Relaxed structures from a DFT study of these cases:
- N on O's site with added F near the interface of amorphous HfO2 on amorphous In2O3
- N on O's site near the interface of amorphous HfO2 on amorphous In2O3

They can include metastable forms and reference structures, such as a clean host or a free molecule. Learned potentials proposed many of the starting structures, and made any amorphous part.

A periodic cell (FHf40In52NO157, charge +3, net moment 1 μB), relaxed in r2SCAN:
251
Lattice="11 0 0 0 11 0 0 0 26.2338" pbc="T T T"
O 10.898 9.513 0.031
Hf 5.394 5.501 0.168
Hf 7.742 8.225 0.246
O 9.521 7.195 0.282
O 5.837 9.512 0.26
O 10.94 4.606 0.512
In 9.815 0.235 0.604
O 1.106 0.854 0.552
O 3.798 6.542 0.598
O 7.723 0.893 0.74
In 1.736 5.76 0.734
O 2.728 3.722 0.976
O 2.805 9.713 1.126
In 5.732 0.381 1.392
In 0.795 2.889 1.365
In 4.349 8.36 1.467
O 3.8 1.32 1.601
O 8.679 9.412 1.72
O 9.947 1.964 1.858
O 6.57 7.479 1.851
In 10.692 8.422 1.944
In 7.971 2.819 1.979
O 5.555 4.682 1.963
O 1.447 7.349 2.182
In 2.155 0.178 2.457
O 6.121 2.075 2.645
In 4.223 3.122 2.69
O 8.334 4.694 2.882
O 1.125 4.838 2.914
O 0.222 10.247 3.155
O 5.605 10.198 3.25
O 1.405 1.986 3.279
In 6.628 5.869 3.286
In 7.38 9.034 3.333
O 4.21 7.578 3.439
In 10.193 5.315 3.501
O 9.893 7.419 3.661
In 2.378 6.512 3.847
In 10.337 1.377 3.873
O 8.3 1.934 4.059
O 3.564 4.519 4.224
In 6.387 0.933 4.531
O 2.701 10.605 4.513
O 7.08 7.42 4.631
O 4.378 1.986 4.66
O 10.476 3.427 4.681
In 1.626 3.616 4.656
In 4.226 9.11 4.877
O 7.864 10.311 4.935
In 0.86 9.66 5.132
O 6.498 4.841 5.188
O 2.269 8.089 5.397
In 8.375 3.526 5.457
O 9.272 5.476 5.647
O 1.392 5.593 5.616
In 9.053 7.517 5.59
O 10.651 0.466 5.722
In 4.86 3.69 5.821
In 3.223 0.902 6.131
O 6.755 2.343 6.214
O 5.126 10.704 6.228
O 1.809 2.574 6.494
In 6.22 6.457 6.548
O 10.405 8.871 6.492
O 4.676 7.928 6.651
In 8.949 10.479 6.66
In 10.828 4.946 6.969
In 2.734 6.722 7.064
O 7.653 7.968 7.136
O 4.536 5.247 7.324
O 9.697 3.082 7.366
In 0.283 1.492 7.514
O 4.231 2.362 7.48
O 1.889 10.88 7.543
In 5.996 1.288 7.804
In 5.764 9.287 7.917
O 1.647 5.021 8.145
O 7.412 10.734 8.14
O 7.407 5.154 8.295
O 10.186 6.51 8.259
O 10.106 10.964 8.441
In 2.79 3.409 8.533
In 0.286 9.103 8.599
O 1.766 7.666 8.65
In 8.284 7.078 8.953
O 4.69 10.916 9.019
In 8.646 3.461 9.179
In 5.732 4.639 9.344
O 6.137 7.699 9.255
O 1.383 2.045 9.38
O 6.579 2.51 9.458
In 2.611 0.233 9.561
In 0.72 6.014 9.727
O 9.428 8.719 9.819
O 10.379 4.336 9.947
In 8.604 10.744 10.023
O 3.967 4.112 10.102
O 1.293 9.899 10.406
O 9.22 1.838 10.612
In 5.527 0.924 10.782
O 6.595 10.052 10.92
In 0.269 2.868 11.068
O 7.684 4.391 11.084
O 8.219 6.587 11.107
F 5.652 5.88 11.244
In 5.515 8.121 11.17
O 3.537 1.119 11.274
O 3.533 7.364 11.317
O 1.657 4.689 11.466
O 0.47 7.134 11.467
N 8.068 5.463 11.808
In 3.661 5.324 11.878
In 9.684 8.213 11.894
In 1.962 8.62 11.893
O 8.967 10.231 12.088
In 8.179 2.604 12.332
O 6.62 1.272 12.465
O 0.928 1.811 12.771
In 3.037 2.239 12.971
O 10.068 3.932 12.962
In 0.441 5.575 12.98
O 4.433 3.747 13.088
O 5.857 8.594 13.168
In 7.068 10.303 13.168
O 0.244 9.096 13.319
O 3.163 9.124 13.511
O 9.666 6.936 13.562
In 10.211 10.874 13.641
O 9.241 1.688 13.967
In 8.557 5.253 14.027
O 7.225 3.517 14.106
O 4.055 6.103 14.189
O 1.536 4.08 14.253
O 3.648 1.057 14.555
Hf 0.114 2.726 14.598
O 6.764 5.969 14.748
Hf 4.516 8.147 14.74
O 8.839 9.436 14.676
Hf 5.341 4.371 14.834
O 0.849 6.528 14.824
In 2.242 10.486 14.768
O 6.887 0.369 15.099
O 0.511 0.626 15.135
Hf 10.511 8.085 15.222
Hf 7.892 2.192 15.614
O 9.579 3.829 15.563
Hf 2.468 5.571 15.594
O 1.242 8.941 15.747
O 6.207 8.477 15.808
O 3.569 3.868 15.906
O 3.876 9.809 16.043
Hf 4.888 0.652 16.194
O 5.888 2.648 16.196
O 9.133 6.513 16.234
O 3.369 7.264 16.346
O 9.137 0.868 16.539
Hf 8.065 10.086 16.507
O 0.794 2.553 16.601
Hf 7.046 6.872 16.59
O 5.6 5.378 16.814
O 10.037 9.389 16.932
Hf 0.085 0.812 17.421
Hf 9.339 4.768 17.375
O 1.779 5.108 17.408
Hf 2.273 8.576 17.438
O 8.019 3.237 17.457
O 6.251 10.772 17.459
O 3.607 1.192 17.587
Hf 2.542 3.149 17.663
O 7.821 8.403 17.778
O 1.49 10.441 17.929
Hf 6.217 3.994 18.052
O 0.655 7.517 18.118
O 7.642 5.614 18.302
O 4.384 3.411 18.554
O 10.614 4.494 18.801
O 8.471 10.419 18.8
O 1.483 1.718 18.927
Hf 9.931 8.654 18.871
O 10.067 1.593 19.028
Hf 6.555 9.71 19.132
O 3.189 9.078 19.226
Hf 2.914 0.18 19.406
Hf 1.216 5.864 19.404
O 5.833 7.855 19.39
O 2.124 3.92 19.641
O 3.146 6.32 19.596
O 9.03 7.227 19.914
O 4.966 10.776 19.889
O 6.086 4.503 20.102
Hf 0.23 2.958 20.152
Hf 7.114 6.434 20.296
O 10.481 9.938 20.286
Hf 8.932 0.618 20.429
Hf 4.071 3.666 20.528
O 7.191 1.809 20.573
Hf 4.028 7.696 20.573
O 0.484 7.46 20.653
O 3.629 1.71 20.806
O 7.183 10.235 21.05
O 0.292 4.937 21.191
O 1.919 10.747 21.206
O 9.574 2.502 21.333
O 8.434 5.137 21.285
Hf 5.626 0.781 21.555
O 5.475 6.709 21.607
Hf 7.456 3.486 21.825
Hf 0.845 9.11 21.78
Hf 9.882 6.547 21.862
O 1.074 2.479 21.996
O 3.195 4.744 21.964
O 7.811 7.589 22.016
O 5.367 2.854 22.144
O 2.764 8.033 22.1
O 9.305 0.14 22.375
O 10.007 8.539 22.666
O 4.249 10.895 22.71
Hf 2.476 1.066 22.82
Hf 8.044 9.572 22.894
Hf 1.306 4.452 23.039
O 6.481 4.781 23.197
Hf 10.229 1.786 23.286
O 0.564 6.441 23.265
O 6.764 0.314 23.481
O 8.207 2.748 23.484
Hf 6.595 6.777 23.484
Hf 4.441 4.391 23.571
O 6.191 8.807 23.684
O 0.809 0.573 23.798
O 2.98 2.826 23.799
O 9.084 6.303 23.919
O 1.164 9.009 23.864
O 10.75 3.657 24.042
Hf 2.642 7.301 24.083
O 4.662 6.375 24.173
O 2.526 5.234 24.464
Hf 5.04 10.298 24.534
Hf 10.471 7.877 24.717
O 3.148 0.434 24.844
O 8.6 9.065 24.823
O 3.54 8.913 24.941
O 9.352 1.105 25.005
Hf 7.429 1.778 25.087
In 9.405 4.769 25.356
O 4.973 3.824 25.452
O 5.49 1.121 25.569
O 6.886 6.585 25.575
O 1.269 7.334 25.641
Hf 1.801 10.107 25.572
In 3.533 2.237 25.868
O 7.873 3.558 26.139

A periodic cell (FHf40In52NO157, charge +1, net moment 1 μB), relaxed in r2SCAN:
251
Lattice="11 0 0 0 11 0 0 0 26.2338" pbc="T T T"
O 10.876 9.501 0.01
O 9.514 7.169 0.243
Hf 7.707 8.192 0.171
O 5.855 9.497 0.226
Hf 5.585 5.49 0.304
O 10.981 4.596 0.405
In 1.815 5.71 0.498
O 3.908 6.475 0.542
In 9.82 0.244 0.625
O 1.046 0.807 0.598
O 7.704 0.913 0.739
O 2.686 3.68 0.982
O 2.792 9.619 1.162
In 5.699 0.346 1.371
In 0.729 2.908 1.416
In 4.385 8.302 1.463
O 3.734 1.248 1.573
O 8.643 9.374 1.638
O 6.498 7.247 1.665
O 9.884 1.988 1.909
In 10.678 8.296 1.875
In 7.889 2.828 2.015
O 5.555 4.595 2.073
O 1.427 7.146 2.09
In 2.092 0.102 2.478
In 4.158 3.035 2.644
O 6.053 1.999 2.657
O 0.901 4.643 2.922
O 0.149 10.134 3.083
O 5.536 10.066 3.134
O 8.139 4.63 3.156
O 1.305 1.88 3.314
In 7.428 9.097 3.266
O 4.259 7.359 3.423
In 6.282 5.961 3.472
In 10.075 5.33 3.57
O 9.867 7.431 3.677
In 2.322 6.338 3.768
In 10.243 1.369 3.941
O 8.204 1.888 4.056
O 3.46 4.411 4.11
In 6.264 0.844 4.543
O 6.985 7.577 4.522
O 2.591 10.444 4.519
O 4.262 1.859 4.61
In 1.543 3.512 4.641
O 10.363 3.354 4.896
In 4.17 8.911 4.888
O 7.776 10.345 4.902
In 0.689 9.434 5.028
O 2.193 7.94 5.244
In 8.112 3.605 5.284
O 6.305 4.953 5.408
O 1.272 5.48 5.536
O 9.158 5.458 5.611
In 8.761 7.458 5.63
O 10.625 0.402 5.749
In 4.753 3.553 5.752
In 3.119 0.746 6.112
O 6.625 2.306 6.192
O 5.005 10.526 6.161
O 10.15 8.83 6.382
O 1.768 2.48 6.456
In 8.883 10.503 6.627
O 4.518 7.767 6.723
In 10.7 4.714 6.813
In 2.544 6.615 7.021
O 4.004 4.992 7.075
In 5.836 6.148 7.238
O 7.43 7.713 7.242
O 4.135 2.151 7.443
In 0.223 1.486 7.564
O 9.694 2.983 7.637
O 1.775 10.827 7.631
In 5.933 1.262 7.883
In 5.661 9.205 7.891
O 1.053 7.579 8.042
O 7.335 10.685 8.036
O 1.288 4.898 8.184
In 2.787 3.518 8.302
O 9.553 5.76 8.387
O 9.98 10.941 8.522
In 0.351 9.348 8.612
O 6.965 5.011 8.716
F 3.234 6.567 9.144
O 4.658 10.798 9.061
In 8.039 7.029 9.172
O 1.421 2.05 9.332
O 5.94 7.647 9.285
In 8.949 3.92 9.387
In 0.322 6.282 9.501
In 2.665 0.307 9.596
O 6.589 2.02 9.721
O 9.878 8.13 9.785
O 3.999 3.985 9.908
In 8.429 0.163 9.999
In 5.969 4.006 10.279
O 1.517 9.763 10.375
O 9.383 1.992 10.578
O 10.579 4.629 10.588
O 6.779 10.037 10.786
In 5.46 0.653 10.998
In 3.28 5.591 11.036
In 0.396 2.752 11.069
O 7.811 4.252 11.265
In 5.855 8.174 11.309
O 3.515 1.081 11.392
O 1.313 6.688 11.367
O 7.747 7.136 11.398
O 3.971 7.413 11.697
O 2.044 4.013 11.789
In 9.568 8.282 11.812
In 2.144 8.545 11.943
O 9.088 10.343 11.97
In 8.369 2.564 12.424
O 6.785 1.215 12.481
N 5.305 4.596 12.457
O 0.863 1.532 12.779
In 0.49 5.302 12.787
In 8.056 5.565 12.938
In 2.908 2.408 12.977
O 10.176 3.714 13.023
O 4.756 3.522 13.1
O 0.226 8.943 13.077
O 9.777 6.725 13.223
O 5.889 8.956 13.267
In 7.35 10.405 13.374
In 10.505 10.904 13.436
O 3.128 9.207 13.606
O 9.261 1.537 14.038
O 7.399 3.703 14.119
O 1.62 3.923 14.334
O 4.199 6.161 14.35
O 6.967 6.239 14.543
O 1.008 6.469 14.517
O 3.676 1.222 14.57
Hf 0.124 2.655 14.67
O 8.976 9.419 14.736
Hf 5.528 4.613 14.761
Hf 4.577 8.226 14.753
Hf 10.615 7.885 14.929
In 2.321 10.606 14.89
O 6.99 0.481 15.194
O 0.516 0.575 15.181
Hf 2.56 5.581 15.526
Hf 7.991 2.367 15.632
O 9.726 3.721 15.692
O 1.136 8.905 15.666
O 3.701 3.962 15.906
O 6.209 8.513 15.893
O 3.962 9.913 16.034
Hf 4.994 0.789 16.163
O 5.998 2.756 16.222
O 9.402 6.628 16.191
O 3.334 7.355 16.33
Hf 7.292 6.998 16.435
O 9.187 1.065 16.631
O 0.94 2.504 16.626
Hf 8.238 10.274 16.581
O 5.832 5.521 16.653
O 10.226 9.856 17.2
Hf 9.461 4.845 17.31
O 1.804 5.167 17.357
Hf 2.235 8.628 17.378
Hf 0.125 0.801 17.476
O 8.087 3.364 17.516
O 6.306 10.831 17.464
O 3.767 1.322 17.627
Hf 2.618 3.201 17.618
O 8.051 8.501 17.709
O 1.744 10.577 17.737
Hf 6.288 4.135 17.976
O 0.67 7.574 18.129
O 7.736 5.764 18.225
O 4.441 3.617 18.525
O 10.667 4.538 18.796
Hf 10 8.725 18.873
O 8.436 10.528 18.879
O 1.537 1.723 18.979
O 10.115 1.637 19.091
Hf 6.575 9.78 19.117
O 3.173 9.098 19.182
Hf 2.984 0.237 19.35
O 5.902 7.91 19.323
Hf 1.262 5.9 19.372
O 2.162 3.958 19.614
O 3.203 6.316 19.605
O 9.081 7.293 19.936
O 4.983 10.778 19.912
Hf 0.28 2.998 20.143
O 6.197 4.558 20.066
Hf 7.189 6.49 20.218
O 10.553 10.013 20.279
Hf 8.942 0.705 20.462
Hf 4.129 3.765 20.5
Hf 4.071 7.757 20.491
O 7.216 1.878 20.612
O 0.538 7.512 20.63
O 3.736 1.792 20.737
O 7.168 10.305 21.086
O 0.335 4.99 21.181
O 1.993 10.812 21.195
O 8.472 5.208 21.292
O 9.598 2.584 21.369
Hf 5.634 0.857 21.542
O 5.515 6.74 21.497
Hf 0.898 9.172 21.74
Hf 7.486 3.567 21.834
Hf 9.933 6.603 21.834
O 1.121 2.535 21.989
O 3.215 4.769 21.987
O 7.825 7.658 22.009
O 2.83 8.124 22.033
O 5.395 2.936 22.151
O 9.317 0.196 22.395
O 10.045 8.594 22.638
O 4.273 0.002 22.734
Hf 2.465 1.105 22.826
Hf 8.059 9.618 22.879
Hf 1.336 4.498 23.017
O 6.489 4.845 23.2
O 0.683 6.525 23.206
Hf 10.234 1.852 23.303
Hf 6.503 6.858 23.374
O 6.795 0.381 23.536
O 8.211 2.84 23.532
Hf 4.469 4.426 23.6
O 6.18 8.883 23.647
O 0.799 0.647 23.789
O 3.015 2.853 23.815
O 1.198 9.09 23.818
O 9.238 6.335 23.887
O 10.768 3.721 24.003
O 4.58 6.466 23.96
Hf 2.657 7.353 23.99
O 2.507 5.27 24.521
Hf 5.033 10.344 24.528
Hf 10.495 7.919 24.67
O 8.606 9.068 24.796
O 3.112 0.432 24.875
O 3.56 8.933 24.918
O 9.363 1.185 25.043
Hf 7.426 1.81 25.094
In 9.392 4.803 25.329
O 6.901 6.587 25.42
O 4.978 3.903 25.499
O 5.468 1.167 25.585
O 1.315 7.444 25.606
Hf 1.811 10.057 25.607
In 3.525 2.255 25.859
O 7.817 3.656 26.201

A periodic cell (FHf40In52NO157, charge +1, net moment 1 μB), relaxed in r2SCAN:
251
Lattice="11 0 0 0 11 0 0 0 26.2338" pbc="T T T"
O 10.881 9.521 0.003
Hf 7.716 8.182 0.185
Hf 5.59 5.497 0.294
O 9.519 7.192 0.265
O 5.842 9.52 0.252
O 10.955 4.588 0.387
In 1.796 5.688 0.5
O 3.892 6.462 0.512
In 9.815 0.259 0.642
O 1.042 0.849 0.588
O 7.703 0.925 0.749
O 2.676 3.693 0.991
O 2.77 9.673 1.151
In 5.694 0.386 1.384
In 0.711 2.924 1.418
In 4.33 8.312 1.365
O 3.738 1.293 1.591
O 6.478 7.25 1.622
O 8.666 9.399 1.632
O 9.869 2.004 1.93
In 10.712 8.338 1.87
In 7.889 2.888 2.011
O 5.56 4.649 2.089
O 1.459 7.187 2.05
In 2.092 0.164 2.471
O 6.057 2.055 2.648
In 4.164 3.103 2.657
O 0.908 4.686 2.897
O 0.186 10.164 3.074
O 8.152 4.718 3.153
O 5.587 10.19 3.208
O 1.285 1.93 3.322
In 7.476 9.237 3.282
O 4.279 7.476 3.378
In 6.26 6.091 3.453
In 10.105 5.381 3.59
In 2.343 6.427 3.734
O 9.971 7.487 3.711
In 10.221 1.452 3.982
O 8.197 2.009 4.066
O 3.446 4.549 4.104
O 7.084 7.671 4.487
O 2.642 10.566 4.531
In 6.289 0.966 4.566
O 4.249 2.048 4.625
In 1.558 3.576 4.629
In 4.233 9.07 4.826
O 10.372 3.435 4.912
O 7.913 10.465 4.886
In 0.759 9.567 5.029
In 8.065 3.766 5.234
O 2.225 8.033 5.214
O 6.279 5.148 5.406
O 1.225 5.582 5.501
In 8.868 7.547 5.598
O 9.173 5.532 5.652
O 10.671 0.446 5.752
In 4.717 3.765 5.774
In 3.174 0.9 6.143
O 6.606 2.513 6.148
O 5.079 10.755 6.096
O 1.771 2.568 6.459
O 10.351 8.838 6.493
O 4.6 8.005 6.648
In 8.957 10.505 6.653
In 10.728 4.717 6.822
In 2.513 6.723 6.906
O 4.021 5.253 7.119
In 5.868 6.37 7.236
O 7.611 7.929 7.23
O 4.168 2.439 7.46
In 0.292 1.522 7.602
O 1.83 10.879 7.629
O 9.796 3.028 7.734
In 5.977 1.483 7.843
In 5.723 9.43 7.866
O 7.384 10.911 7.943
O 1.378 5.046 8.142
O 9.705 5.805 8.421
In 2.834 3.662 8.483
O 1.644 7.716 8.489
O 10.029 10.959 8.523
In 0.403 9.341 8.57
O 7.058 5.124 8.685
O 4.678 0.053 8.882
In 8.139 7.085 9.095
O 5.902 7.691 9.086
O 1.495 2.124 9.36
In 9.004 4.008 9.438
In 2.69 0.256 9.627
In 0.485 6.306 9.583
O 6.534 2.213 9.71
O 10.05 8.076 9.784
O 4.008 4.672 9.883
In 8.491 0.248 9.985
In 5.948 4.162 10.228
O 1.235 9.993 10.452
O 6.792 10.116 10.451
O 9.377 2.083 10.582
O 10.685 4.695 10.674
F 3.852 9.308 10.727
In 5.491 0.704 10.912
In 0.407 2.7 11.122
In 5.827 8.335 11.079
O 7.754 7.263 11.236
O 3.56 1.167 11.316
O 7.806 4.36 11.287
O 1.584 6.657 11.49
In 3.43 5.44 11.753
In 9.563 8.302 11.78
In 2.075 8.681 11.825
O 2.089 3.857 11.87
O 9.066 10.331 11.941
O 4.663 7.011 12.123
O 6.894 1.179 12.356
In 8.353 2.654 12.47
N 5.349 4.147 12.514
O 0.862 1.391 12.783
In 0.366 5.276 12.788
In 7.798 5.767 12.844
In 2.869 2.222 13.038
O 10.246 3.555 12.993
O 0.202 8.883 13.105
O 5.949 9.032 13.079
O 4.86 3.053 13.157
O 9.65 6.705 13.184
In 7.361 10.443 13.409
In 10.471 10.854 13.438
O 3.145 8.915 13.556
O 9.211 1.481 14.054
O 3.894 5.659 14.067
O 7.409 3.72 14.217
Hf 4.721 7.717 14.207
O 6.516 6.27 14.348
O 1.56 3.795 14.361
O 3.66 0.984 14.55
O 0.807 6.317 14.594
Hf 0.096 2.531 14.715
O 8.929 9.387 14.724
Hf 5.419 4.343 14.768
In 2.325 10.362 14.808
Hf 10.545 7.86 14.974
O 0.541 0.44 15.189
O 6.949 0.446 15.221
Hf 2.426 5.425 15.515
Hf 7.967 2.304 15.668
O 9.73 3.656 15.723
O 5.964 8.38 15.676
O 1.136 8.785 15.681
O 3.627 3.794 15.932
O 3.363 7.198 16.036
O 9.2 6.581 16.098
Hf 4.909 0.633 16.217
O 5.956 2.666 16.244
O 3.722 9.929 16.326
Hf 7.116 6.99 16.38
O 9.191 0.993 16.644
O 5.784 5.401 16.568
Hf 8.21 10.217 16.599
O 0.924 2.374 16.653
O 10.148 9.675 17.17
Hf 9.386 4.827 17.29
Hf 2.449 8.542 17.27
O 1.795 5.061 17.386
Hf 0.115 0.684 17.499
O 8.057 3.317 17.534
O 6.267 10.755 17.47
O 7.782 8.462 17.617
O 3.711 1.255 17.681
Hf 2.591 3.085 17.657
Hf 6.247 4.08 17.97
O 1.559 10.339 17.973
O 0.756 7.47 18.075
O 7.639 5.735 18.194
O 4.414 3.564 18.538
O 10.616 4.505 18.766
Hf 10.193 8.644 18.925
O 8.431 10.439 18.873
O 1.506 1.635 19.003
O 10.088 1.576 19.081
Hf 6.565 9.703 19.123
O 3.261 8.978 19.154
Hf 1.26 5.838 19.327
Hf 2.946 0.132 19.366
O 5.869 7.848 19.362
O 2.127 3.879 19.631
O 3.214 6.204 19.61
O 9.071 7.283 19.866
O 4.97 10.748 19.903
Hf 0.242 2.954 20.123
O 6.188 4.51 20.062
Hf 7.183 6.444 20.194
O 10.564 9.995 20.319
Hf 8.921 0.645 20.451
Hf 4.105 3.728 20.506
Hf 4.055 7.658 20.51
O 7.206 1.841 20.611
O 0.507 7.527 20.566
O 3.705 1.749 20.766
O 7.153 10.273 21.088
O 0.314 4.977 21.157
O 2.01 10.747 21.223
O 8.466 5.185 21.284
O 9.578 2.548 21.358
Hf 5.611 0.827 21.514
O 5.524 6.661 21.508
Hf 7.477 3.536 21.827
Hf 9.922 6.589 21.819
Hf 0.904 9.136 21.771
O 1.096 2.501 21.982
O 3.207 4.752 21.987
O 7.83 7.635 21.987
O 2.813 8.072 22.045
O 5.386 2.915 22.143
O 9.304 0.173 22.397
O 10.04 8.572 22.643
O 4.281 10.979 22.744
Hf 2.479 1.099 22.816
Hf 8.049 9.596 22.881
Hf 1.327 4.489 22.991
O 6.496 4.809 23.22
O 0.678 6.52 23.165
Hf 10.237 1.824 23.29
Hf 6.516 6.829 23.365
O 8.217 2.822 23.53
O 6.805 0.347 23.565
Hf 4.467 4.414 23.599
O 6.172 8.854 23.651
O 0.813 0.619 23.794
O 3.009 2.845 23.81
O 1.197 9.068 23.836
O 9.236 6.318 23.881
O 10.766 3.701 23.982
O 4.587 6.45 23.969
Hf 2.655 7.334 24.014
O 2.493 5.256 24.505
Hf 5.043 10.338 24.537
Hf 10.483 7.906 24.677
O 8.6 9.052 24.796
O 3.129 0.444 24.871
O 3.551 8.926 24.949
O 9.374 1.182 25.048
Hf 7.429 1.789 25.091
In 9.381 4.759 25.289
O 6.917 6.581 25.411
O 4.962 3.903 25.507
O 5.467 1.171 25.588
O 1.282 7.393 25.597
Hf 1.796 10.101 25.583
In 3.52 2.266 25.865
O 7.8 3.66 26.195

A periodic cell (FHf40In52NO157, charge +1, net moment 1 μB), relaxed in r2SCAN:
251
Lattice="11 0 0 0 11 0 0 0 26.2338" pbc="T T T"
O 10.877 9.507 0.004
Hf 7.713 8.174 0.185
O 5.843 9.498 0.249
Hf 5.614 5.468 0.315
O 9.518 7.177 0.262
O 10.973 4.58 0.382
In 1.812 5.684 0.479
O 3.916 6.439 0.52
In 9.816 0.247 0.64
O 1.042 0.825 0.597
O 7.699 0.919 0.747
O 2.679 3.678 0.994
O 2.776 9.641 1.157
In 5.696 0.359 1.389
In 0.713 2.913 1.425
In 4.347 8.289 1.383
O 3.734 1.264 1.589
O 6.501 7.223 1.638
O 8.658 9.388 1.632
O 9.871 1.99 1.926
In 10.7 8.313 1.87
In 7.885 2.857 2.021
O 5.56 4.615 2.105
O 1.442 7.152 2.05
In 2.091 0.134 2.476
O 6.051 2.023 2.658
In 4.157 3.065 2.663
O 0.887 4.651 2.906
O 0.173 10.142 3.073
O 8.149 4.678 3.161
O 5.591 10.142 3.193
O 1.284 1.9 3.329
In 7.483 9.183 3.29
O 4.274 7.432 3.383
In 6.271 6.043 3.47
In 10.094 5.368 3.6
In 2.337 6.381 3.726
O 9.926 7.475 3.707
In 10.221 1.409 3.975
O 8.194 1.952 4.06
O 3.432 4.498 4.104
O 7.052 7.636 4.51
O 2.624 10.519 4.535
In 6.284 0.908 4.567
O 4.243 1.987 4.624
In 1.538 3.546 4.638
In 4.218 9.013 4.837
O 10.356 3.387 4.924
O 7.9 10.411 4.905
In 0.733 9.515 5.023
In 8.071 3.703 5.245
O 2.207 7.989 5.2
O 6.28 5.084 5.418
O 1.19 5.55 5.489
O 9.155 5.499 5.634
In 8.831 7.511 5.631
O 10.662 0.408 5.756
In 4.721 3.7 5.765
In 3.169 0.842 6.147
O 5.072 10.675 6.085
O 6.611 2.44 6.156
O 1.765 2.546 6.473
O 10.322 8.799 6.488
O 4.557 7.937 6.674
In 8.953 10.466 6.667
In 10.69 4.694 6.825
In 2.48 6.679 6.896
O 3.978 5.195 7.07
O 7.538 7.873 7.243
In 5.828 6.308 7.254
O 4.167 2.365 7.445
In 0.26 1.497 7.59
O 1.835 10.875 7.649
O 9.736 2.995 7.707
In 5.979 1.428 7.864
In 5.708 9.366 7.857
O 7.385 10.84 7.984
O 1.331 5.018 8.139
In 2.776 3.595 8.395
O 9.618 5.801 8.396
O 1.593 7.668 8.462
O 10.042 10.925 8.536
In 0.444 9.339 8.61
O 6.999 5.098 8.7
O 4.688 10.993 8.879
In 8.064 7.079 9.144
O 5.885 7.696 9.162
O 1.429 2.107 9.341
In 8.934 3.965 9.415
In 0.379 6.29 9.551
In 2.713 0.323 9.653
O 6.563 2.17 9.717
O 3.994 4.57 9.762
O 9.975 8.103 9.766
In 8.485 0.181 9.986
In 5.908 4.097 10.229
O 1.409 9.903 10.45
O 9.347 2.024 10.588
O 10.595 4.636 10.61
O 6.816 10.082 10.593
In 5.464 0.666 10.94
In 0.365 2.704 11.101
O 3.619 1.532 11.15
In 5.774 8.323 11.191
F 4.088 9.874 11.173
O 7.755 4.313 11.288
O 7.705 7.237 11.315
O 1.364 6.666 11.442
In 3.312 5.474 11.494
O 4.019 7.33 11.602
O 2.014 3.929 11.844
In 9.596 8.274 11.786
In 2.271 8.583 11.829
O 9.073 10.311 11.964
O 6.798 1.174 12.448
In 8.324 2.603 12.444
N 5.253 4.462 12.494
O 0.894 1.42 12.766
In 0.368 5.281 12.774
In 7.842 5.706 12.889
In 2.897 2.311 12.992
O 10.234 3.571 12.979
O 0.214 8.89 13.101
O 4.783 3.371 13.162
O 9.675 6.687 13.192
O 5.923 8.904 13.24
In 7.348 10.384 13.386
In 10.495 10.86 13.42
O 3.102 8.996 13.667
O 9.227 1.491 14.03
O 7.397 3.74 14.161
O 4.08 6.024 14.239
O 1.613 3.836 14.355
O 3.671 1.084 14.534
O 6.75 6.302 14.516
O 0.891 6.359 14.549
Hf 0.125 2.573 14.677
Hf 4.627 8.082 14.697
O 8.945 9.38 14.749
Hf 5.484 4.532 14.798
Hf 10.586 7.86 14.919
In 2.304 10.477 14.861
O 6.966 0.444 15.202
O 0.517 0.497 15.18
Hf 2.492 5.503 15.51
Hf 7.98 2.322 15.628
O 9.737 3.666 15.683
O 1.122 8.82 15.691
O 3.682 3.909 15.918
O 6.188 8.5 15.924
O 3.92 9.824 16.068
Hf 4.968 0.693 16.165
O 5.981 2.705 16.222
O 9.327 6.574 16.152
O 3.357 7.251 16.288
Hf 7.262 6.975 16.459
O 9.179 1.021 16.628
O 0.938 2.431 16.636
Hf 8.222 10.23 16.591
O 5.822 5.467 16.66
O 10.205 9.803 17.202
Hf 9.451 4.801 17.289
O 1.777 5.103 17.357
Hf 2.304 8.571 17.353
Hf 0.117 0.739 17.485
O 8.083 3.323 17.506
O 6.289 10.787 17.476
O 3.744 1.262 17.618
Hf 2.606 3.143 17.63
O 8.042 8.456 17.724
O 1.714 10.495 17.779
Hf 6.283 4.081 17.985
O 0.698 7.531 18.117
O 7.724 5.72 18.229
O 4.436 3.554 18.531
O 10.647 4.504 18.79
Hf 10.035 8.674 18.88
O 8.421 10.501 18.883
O 1.531 1.676 18.99
O 10.108 1.601 19.091
Hf 6.569 9.744 19.131
O 3.205 9.05 19.174
O 5.898 7.871 19.326
Hf 2.975 0.189 19.354
Hf 1.252 5.862 19.356
O 2.153 3.916 19.615
O 3.197 6.27 19.593
O 9.078 7.259 19.936
O 4.98 10.758 19.916
Hf 0.269 2.965 20.139
O 6.19 4.52 20.068
Hf 7.189 6.454 20.214
O 10.551 9.985 20.279
Hf 8.935 0.673 20.463
Hf 4.121 3.73 20.503
Hf 4.064 7.705 20.491
O 7.211 1.854 20.62
O 0.523 7.494 20.609
O 3.724 1.76 20.753
O 7.159 10.282 21.097
O 0.328 4.965 21.173
O 1.992 10.776 21.202
O 8.465 5.182 21.303
O 9.592 2.555 21.371
Hf 5.628 0.833 21.543
O 5.516 6.699 21.492
Hf 0.895 9.142 21.739
Hf 7.478 3.542 21.844
Hf 9.93 6.579 21.833
O 1.114 2.505 21.988
O 3.212 4.747 21.983
O 7.82 7.637 22.011
O 2.824 8.096 22.028
O 5.389 2.913 22.157
O 9.316 0.171 22.401
O 10.042 8.571 22.639
O 4.272 10.978 22.742
Hf 2.468 1.088 22.824
Hf 8.056 9.594 22.885
Hf 1.336 4.479 23.006
O 6.484 4.825 23.211
O 0.69 6.51 23.186
Hf 10.235 1.826 23.305
Hf 6.491 6.843 23.371
O 8.216 2.834 23.546
O 6.796 0.366 23.551
Hf 4.462 4.413 23.605
O 6.173 8.869 23.654
O 0.806 0.628 23.805
O 3.007 2.84 23.815
O 1.198 9.075 23.817
O 9.251 6.316 23.895
O 4.568 6.457 23.941
O 10.77 3.699 23.99
Hf 2.65 7.34 23.99
O 2.502 5.254 24.515
Hf 5.033 10.336 24.539
Hf 10.49 7.905 24.675
O 8.602 9.05 24.799
O 3.12 0.43 24.877
O 3.553 8.92 24.937
O 9.362 1.178 25.052
Hf 7.42 1.794 25.1
In 9.386 4.765 25.307
O 6.903 6.58 25.41
O 4.971 3.892 25.506
O 5.463 1.158 25.594
O 1.302 7.417 25.598
Hf 1.799 10.072 25.592
In 3.518 2.252 25.869
O 7.791 3.667 26.208
